Simulation summary

## orthorhombic Ca3YSe4 in Cmmm, orthorhombic
r²SCAN+rVV10 results
interband imaginary permittivity ε″ at 3 eV: 0.30
interband imaginary permittivity ε″ at 5 eV: 5.5

## orthorhombic Ag4GaSn in Imma, orthorhombic
r2SCAN results
interband imaginary permittivity ε″ at 3 eV: 11
interband imaginary permittivity ε″ at 5 eV: 3.6

## Mn2Pd4GaSb in R-3m
r2SCAN results
interband imaginary permittivity ε″ at 0.5 eV: 77
interband imaginary permittivity ε″ at 0.75 eV: 52
interband imaginary permittivity ε″ at 1 eV: 28
interband imaginary permittivity ε″ at 1.25 eV: 18
interband imaginary permittivity ε″ at 1.5 eV: 12
interband imaginary permittivity ε″ at 2 eV: 9.1

## Y5Ru2Sb in I4/mcm
r2SCAN results
interband imaginary permittivity ε″ at 3 eV: 14
interband imaginary permittivity ε″ at 5 eV: 7.3

## Ca6IrPt in P-31c
r2SCAN results
interband imaginary permittivity ε″ at 3 eV: 4.4
interband imaginary permittivity ε″ at 5 eV: 3.0

## rhombohedral SrMg2Cu2Ge2 in R-3m, rhombohedral
r2SCAN results
interband imaginary permittivity ε″ at 0.5 eV: 6.8
interband imaginary permittivity ε″ at 0.75 eV: 3.3
interband imaginary permittivity ε″ at 1 eV: 1.5
interband imaginary permittivity ε″ at 1.25 eV: 5.2
interband imaginary permittivity ε″ at 1.5 eV: 11
interband imaginary permittivity ε″ at 2 eV: 14

## cubic NbCr in Pm-3m, cubic
r2SCAN results
interband imaginary permittivity ε″ at 0.5 eV: 12
interband imaginary permittivity ε″ at 0.75 eV: 5.0
interband imaginary permittivity ε″ at 1 eV: 8.0
interband imaginary permittivity ε″ at 1.25 eV: 13
interband imaginary permittivity ε″ at 1.5 eV: 18
interband imaginary permittivity ε″ at 2 eV: 31

## monoclinic TiTaNb2C4 in P2/m, monoclinic
r2SCAN results
interband imaginary permittivity ε″ at 3 eV: 9.0
interband imaginary permittivity ε″ at 5 eV: 12

## monoclinic YRhGe3 in P2/m, monoclinic
r2SCAN results
interband imaginary permittivity ε″ at 3 eV: 15
interband imaginary permittivity ε″ at 5 eV: 9.9

## BaLa5Se6 in C2/m
r²SCAN+rVV10 results
interband imaginary permittivity ε″ at 3 eV: 0.99
interband imaginary permittivity ε″ at 5 eV: 8.1

## orthorhombic Ba2GaGeAs in Pmmn, orthorhombic
r²SCAN+rVV10 results
interband imaginary permittivity ε″ at 0.5 eV: 16
interband imaginary permittivity ε″ at 0.75 eV: 19
interband imaginary permittivity ε″ at 1 eV: 13
interband imaginary permittivity ε″ at 1.25 eV: 7.0
interband imaginary permittivity ε″ at 1.5 eV: 7.8
interband imaginary permittivity ε″ at 2 eV: 11

## tetragonal LaMg8Ir4 in I4/mmm, tetragonal
r2SCAN results
interband imaginary permittivity ε″ at 0.5 eV: 76
interband imaginary permittivity ε″ at 0.75 eV: 51
interband imaginary permittivity ε″ at 1 eV: 37
interband imaginary permittivity ε″ at 1.25 eV: 22
interband imaginary permittivity ε″ at 1.5 eV: 14
interband imaginary permittivity ε″ at 2 eV: 12

## orthorhombic La3Ni2Zn9 in Immm, orthorhombic
r2SCAN results
interband imaginary permittivity ε″ at 3 eV: 11
interband imaginary permittivity ε″ at 5 eV: 6.9

## Y2Au3InAl4 in P-4m2
r2SCAN results
interband imaginary permittivity ε″ at 3 eV: 14
interband imaginary permittivity ε″ at 5 eV: 6.3

## beta-Dy
r2SCAN results
interband imaginary permittivity ε″ at 0.5 eV: 19
interband imaginary permittivity ε″ at 0.75 eV: 13
interband imaginary permittivity ε″ at 1 eV: 13
interband imaginary permittivity ε″ at 1.25 eV: 12
interband imaginary permittivity ε″ at 1.5 eV: 11
interband imaginary permittivity ε″ at 2 eV: 13

## cubic HfAu2Zn in Fm-3m, cubic
r2SCAN results
interband imaginary permittivity ε″ at 3 eV: 12
interband imaginary permittivity ε″ at 5 eV: 9.7

## cubic Ba2YTiO6 in Fm-3m, cubic
r2SCAN results
interband imaginary permittivity ε″ at 3 eV: 0.09
interband imaginary permittivity ε″ at 5 eV: 3.8

## Sr2MgPt2Al in Ibam
r2SCAN results
interband imaginary permittivity ε″ at 0.5 eV: 45
interband imaginary permittivity ε″ at 0.75 eV: 28
interband imaginary permittivity ε″ at 1 eV: 20
interband imaginary permittivity ε″ at 1.25 eV: 21
interband imaginary permittivity ε″ at 1.5 eV: 23
interband imaginary permittivity ε″ at 2 eV: 15

## Pd3PtAl4 in R3
r2SCAN results
interband imaginary permittivity ε″ at 3 eV: 16
interband imaginary permittivity ε″ at 5 eV: 6.8

## hexagonal ScZrNi4In2 in P-6m2, hexagonal
r2SCAN results
interband imaginary permittivity ε″ at 0.5 eV: 45
interband imaginary permittivity ε″ at 0.75 eV: 32
interband imaginary permittivity ε″ at 1 eV: 30
interband imaginary permittivity ε″ at 1.25 eV: 24
interband imaginary permittivity ε″ at 1.5 eV: 17
interband imaginary permittivity ε″ at 2 eV: 11

## cubic AgGa3 in Pm-3m, cubic
r2SCAN results
interband imaginary permittivity ε″ at 3 eV: 7.0
interband imaginary permittivity ε″ at 5 eV: 2.4

## orthorhombic La2Ag4Al5 in Immm, orthorhombic
r2SCAN results
interband imaginary permittivity ε″ at 3 eV: 12
interband imaginary permittivity ε″ at 5 eV: 6.7

## Ca2PdZn3Al4 in P-4m2
r2SCAN results
interband imaginary permittivity ε″ at 0.5 eV: 74
interband imaginary permittivity ε″ at 0.75 eV: 37
interband imaginary permittivity ε″ at 1 eV: 18
interband imaginary permittivity ε″ at 1.25 eV: 15
interband imaginary permittivity ε″ at 1.5 eV: 15
interband imaginary permittivity ε″ at 2 eV: 17

## Pd4SnGe3 in Pm
r2SCAN results
interband imaginary permittivity ε″ at 0.5 eV: 51
interband imaginary permittivity ε″ at 0.75 eV: 35
interband imaginary permittivity ε″ at 1 eV: 29
interband imaginary permittivity ε″ at 1.25 eV: 26
interband imaginary permittivity ε″ at 1.5 eV: 24
interband imaginary permittivity ε″ at 2 eV: 24

## Y4ScIr5 in P4/mmm
r2SCAN results
interband imaginary permittivity ε″ at 0.5 eV: 83
interband imaginary permittivity ε″ at 0.75 eV: 71
interband imaginary permittivity ε″ at 1 eV: 43
interband imaginary permittivity ε″ at 1.25 eV: 28
interband imaginary permittivity ε″ at 1.5 eV: 18
interband imaginary permittivity ε″ at 2 eV: 9.4

## rhombohedral Pt6Zn8Al in R-3, rhombohedral
r2SCAN results
interband imaginary permittivity ε″ at 3 eV: 8.8
interband imaginary permittivity ε″ at 5 eV: 5.2

## hexagonal CaRh3SnSi in P-6m2, hexagonal
r2SCAN results
interband imaginary permittivity ε″ at 3 eV: 7.2
interband imaginary permittivity ε″ at 5 eV: 6.2

## monoclinic YCuGe2 in P21/m, monoclinic
r2SCAN results
interband imaginary permittivity ε″ at 3 eV: 17
interband imaginary permittivity ε″ at 5 eV: 9.6

## monoclinic Cs2TlTeSe in P21/m, monoclinic
r²SCAN+rVV10 results
interband imaginary permittivity ε″ at 0.5 eV: 1.3
interband imaginary permittivity ε″ at 0.75 eV: 0.31
interband imaginary permittivity ε″ at 1 eV: 0.03
interband imaginary permittivity ε″ at 1.25 eV: 0.64
interband imaginary permittivity ε″ at 1.5 eV: 0.81
interband imaginary permittivity ε″ at 2 eV: 1.5

## hexagonal Cr4InAlC2 in P-6m2, hexagonal
r2SCAN results
interband imaginary permittivity ε″ at 3 eV: 16
interband imaginary permittivity ε″ at 5 eV: 13

## VO2Te in C2/m
r²SCAN+U results
interband imaginary permittivity ε″ at 3 eV: 2.4
interband imaginary permittivity ε″ at 5 eV: 4.5

## monoclinic MgIn in Cm, monoclinic
r2SCAN results
interband imaginary permittivity ε″ at 3 eV: 4.5
interband imaginary permittivity ε″ at 5 eV: 0.96